Simulation summary

compound & symmetry & system & theory & remark & lowest optical phonon at the zone centre (negative if imaginary) [cm⁻¹] \\
\hline
Al$_4$VCr$_3$ & P4/mmm & - & PET-OMat-S (machine-learned potential) & - & 121.4 \\
Sr3SnH2 & Cmcm & - & PBEsol & - & 31.51 \\
ZrHfSi & I4/mmm & - & PET-OMat-S (machine-learned potential) & - & 92.00 \\
Cu$_6$Co & Fmmm & - & MACE-MPA-0 (machine-learned potential) & - & -56.30 \\
Ni$_4$BSi & P4/mmm & - & PBEsol & - & 153.2 \\
Y2Pt6Al & C2/m & - & PET-OMat-S (machine-learned potential) & - & 52.27 \\
Ir$_9$MnV$_2$ & P4/mmm & - & SevenNet-0 (machine-learned potential) & not the ground state & 56.13 \\
ZnPb4S3Se2 & I4/mmm & - & PBEsol & - & -146.1 \\
FeCo$_3$ & Pmmn & - & SevenNet-l3i5 (machine-learned potential) & - & 91.72 \\
Cd$_7$Gd$_3$ & Cmmm & - & r2SCAN & - & 42.72 \\
Ca$_3$GeO$_5$ & P$\bar{4}$3m & - & MACE-MPA-0 (machine-learned potential) & - & 121.9 \\
CoNi7 & Fm-3m & - & MEAM (force field) & - & 164.2 \\
Al$_3$Ga$_2$O$_8$ & C2/m & - & MACE-MPA-0 (machine-learned potential) & - & 147.9 \\
V$_6$CO$_2$ & P$\bar{3}$1m & - & PET-MAD-S 1.6 (machine-learned potential) & - & 101.1 \\
LiPt$_3$Sr$_2$As$_4$ & P$\bar{4}$m2 & - & PBEsol & - & 50.24 \\
NiRu$_5$ & Cmmm & - & SevenNet-0 (machine-learned potential) & - & -64.77 \\
SnPb$_5$S$_3$Te$_3$ & P3m1 & - & SevenNet-l3i5 (machine-learned potential) & - & -39.96 \\
GaSeS & Pmna & - & PET-MAD-S 1.6 (machine-learned potential) & - & 50.53 \\
Ti2N2Te & P-3m1 & - & MACE-MPA-0 (machine-learned potential) & - & 25.88 \\
CoRu$_2$Si & F$\bar{4}$3m & - & HSEsol & - & 224.3 \\
NbBiPb$_2$O$_6$ & C2/m & - & PBEsol & - & -66.82 \\
In$_3$B$_2$P$_5$ & P4/mmm & - & PET-OMat-S (machine-learned potential) & - & -93.67 \\
t-selenium & - & +4.5% [11$\bar{2}$0] uniaxial strain & r2SCAN+D3(BJ) & - & 103.6 \\
CrNb$_{10}$ & C2/m & - & MACE-MPA-0 (machine-learned potential) & - & 114.9 \\